First-principles data

According to optB88-vdW//rev-vdW-DF2, COOH on O-precovered Ru(0001) (11.8 O/nm²) (1.02 nm² cell) (remark: the same calculation in rev-vdW-DF2 missed its lab check on clean surfaces) has a formation energy (against H2O(g), CH4(g) and H2(g)) of 1.76 eV and a change in adsorption energy from the clean surface (positive if weaker) of 0.80 eV.
According to r²SCAN-D4//ωB97X-D3(BJ), the gas-phase ion-pair formation e⁻ + GaMeCl → GaCl⁻ + CH3⁺ + e⁻ (remark: not checked against measurements) has a thermochemical threshold energy at 0 K of 10.69 eV.
At the GGA-PBEsol level, Ti-doped monoclinic HfO2 (P21/c) with 3.12% of cation sites substituted (stress-free, one quasi-random Hf31TiO64 cell) (remark: not checked against measurements) shows a mean optical permittivity of 5.02.
At the r²SCAN+rVV10 level, the 8-formula-unit CaTiO3 perovskite supercell with 4 Hf substituted for Ti (one quasi-random cell, stress-free, space group P1, pseudocubic axes a ≤ b ≤ c) (remark: not checked against measurements; includes local shifts around the defects) shows a mean polar displacement of Ti along a of 0.058 Å, a mean polar displacement of Ti along b of 0.041 Å and a mean polar displacement of Ti along c of 0.059 Å.
According to optB88-vdW//r²SCAN+rVV10, the reaction Cl* + SiHCl3 → H* + SiCl4 on Si(100)-(2×1), with one Cl on each dimer atom (1.18 nm² cell) (remark: r2SCAN+rVV10 missed its lab check on barriers) has an activation barrier (from the adsorbed state) of 1.90 eV and a transition-state energy (relative to the separated reactants) of 1.53 eV.
At the r²SCAN level, the Al–vacancy complex (Al(Zr)–Vac(O)) in hafnium zirconium oxide HfZrO4 (space group Pc) (polar orthorhombic phase, Hf and Zr in alternate (001) planes, charge +1, on the O site with 2 Zr at 2.04 to 2.16 Å and 1 Hf at 2.13 Å) shows a Bader charge of O (one atom 1.8 Å from the defect's centre) of -1.44 e, a Bader charge of O (one atom 2.2 Å from the defect's centre) of -1.42 e, a Bader charge of O (one atom 2.4 Å from the defect's centre) of -1.44 e, a Bader charge of O (one atom 2.6 Å from the defect's centre) of -1.43 e, a Bader charge of O (one atom 2.7 Å from the defect's centre) of -1.29 e and a Bader charge of O (one atom 2.8 Å from the defect's centre) of -1.32 e.
According to HSE, a vacancy of Si in HfSiO4 (space group I41/amd) (in its lowest form at each charge) (remark: the same atoms are lower as another defect; the supercell may bias an open shell's anisotropy; not checked against measurements) has a lowest principal value of the elastic dipole (positive if it expands the crystal) (charge 0) of -2.0 eV, a middle principal value of the elastic dipole (positive if it expands the crystal) (charge 0) of 7.4 eV and a highest principal value of the elastic dipole (positive if it expands the crystal) (charge 0) of 13.8 eV.
According to ωB97M-V/C-PCM//B3LYP-D4, the aqueous-phase attack of the H2F3⁻ ion that cleaves the Si–N bond of Si(NH2)2F-NHSiH3 (a cluster representing silicon nitride) (3 further explicit waters, etchant at 1 mol/L, associative path) (remark: this method missed its lab check; the change with temperature is unreliable; probably overstates the barrier, as another protonated group would leave first; ωB97M-V's Si-N barriers are far below those from measured etch rates) has a log10 of the Eyring rate per bond in s⁻¹ (80 °C, 1 mol/L of etchant) of 3.8.
At the r²SCAN-D4//ωB97X-D3(BJ) level, the gas-phase abstraction Ru(dmpd)2 + CH3 → Ru(CH3C(CH2)CHC(CH2)CH2)(dmpd) + CH4 (dmpd: 2,4-dimethylpentadienyl) (remark: the same calculation in ωB97M-V missed its lab check on transition metals' reaction enthalpies) shows a reaction enthalpy at 298 K of -35.9 kJ/mol.
According to r²SCAN with semicore states, an In atom (bonded to 5 O at 2.05 to 2.40 Å) in amorphous In-Zn oxide (In:Zn = 1:3) (defect-free, quenched sample 2) (remark: such values missed their lab check, which had only other elements; a learned potential made the glass) has a quadrupole coupling C_Q of ¹¹⁵In of -167 MHz.
According to HSE06 on r²SCAN geometries, ZnO:In (P6_3mc, N_In = 8.8×10²⁰ cm⁻³, substitutional on 2.08% of the Zn sublattice) (periodic array of neutral dopants, at the undoped r2SCAN lattice, no spin-orbit coupling) (remark: this method missed its lab check) has a calculated change in the band gap on doping (between the host-like band edges) of -0.188 eV.
At the PBE0-D3(BJ)//ωB97X-D3(BJ) level, the gas-phase DI channel e⁻ + SeBr3 → 2e⁻ + SeBr2⁺ + Br (remark: not checked against measurements) shows a thermochemical threshold energy at 0 K of 9.75 eV.